Computed values

Compound, Method, Remark, Result
CHCC(O)CHCCC(ads) on Ir(211), rev-vdW-DF2, this method missed its lab check, "reaction energy to form it from the gases CH4, H2O and H2 8.48 eV"
adsorbed MoO2(NH3)Cl on β-phase Mo2N(001) with a mixed Mo–N termination, RPBE//rev-vdW-DF2, "the same calculation in rev-vdW-DF2 missed its lab check; some starts fell apart, so it may be short-lived", "formation energy (reference states: Mo(s), HCl(g), NH3(g), H2O(g), H2(g)) -3.28 eV"